Al₃BSbAs₃ (Amm2) | DFT (PBEsol) (remark: doubtful) | ε(0): 13
half-Heusler HfIrBi (F4̄3m) | DFT (PBEsol) | polycrystalline shear modulus in the Voigt-Reuss-Hill approximation: 60.15 GPa | polycrystalline Young's modulus (Hill): 159.5 GPa | elastic constant C11: 234.9 GPa | elastic constant C12: 111.4 GPa | elastic constant C44: 59.10 GPa | Poisson's ratio (Hill): 0.326
half-Heusler TiIrAs (F4̄3m) | PET-OMAD-S (machine-learned potential) | bulk modulus: 154 GPa
PbSn₂Te₂Se (C2) | r2SCAN meta-GGA | ΔH_f: -0.4 eV/atom
KTlH2Cl4 (I422) | DFT (PBEsol) | elastic constant C13: 11.36 GPa | elastic constant C33: 21.85 GPa | elastic constant C44: 6.60 GPa | Poisson's ratio (Hill): 0.304 | isotropic aggregate V_P: 2.874 km/s | polycrystalline transverse sound velocity: 1.526 km/s
aluminum nitride (R3m), +0.8% [0001] uniaxial strain | r2SCAN meta-GGA | lattice parameter a: 3.090 Å | lattice parameter c: 37.95 Å | D_calc: 3.253 g/cm^3 | mean NN distance: 1.891 Å | shortest N nearest-neighbour distance: 1.889 Å | first-shell N bond distance (max.): 1.907 Å [measured: unstrained AlN (wurtzite, P63mc): density 3.3 g/cm³ (298 K)]
ordered In₀.₈Ga₀.₂P (Imm2) | DFT (PBEsol) (remark: without LO-TO splitting) | highest optical phonon frequency at Γ: 350 cm-1
CsSnH (Ama2), +2.25% shear strain between [010] and [100] | PET-MAD-S 1.6 (machine-learned potential) | E_strained − E_unstrained: 0.290 meV per atom | tangential stress: 0.115 GPa
ZnTlInSnP₄ (I4̄) | HSE06 hybrid DFT | ΔH_f: -0.2 eV/atom
SrGeAs₂O₈ (C2/m) | r2SCAN meta-GGA | lowest q = 0 optical phonon frequency ν_opt (minus sign if imaginary): 32.49 cm-1 | ⟨ε_∞⟩: 3.116 | orientationally averaged refractive index in the long-wavelength limit: 1.765
aluminum monotelluride (F4̄3m) | PET-OMat-S (machine-learned potential) (remark: doubtful: it includes the strain energy of another functional's geometry) | ΔH_f: 0.0 eV/atom
In₂Ga₃P₃S₃ (Pmm2) | MACE-MPA-0 (machine-learned potential) | lowest q = 0 optical phonon frequency ν_opt (minus sign if imaginary): 12.90 cm-1